First-principles data

Crystal; Space group; System; Functional; Computed HOMO-LUMO energy gap ΔEHL [eV]
In4Ga3P2As5; R3m; neutral In vacancy defect (site 2 of 4), cell size N_atoms = 42; DFT-PBEsol; 0.000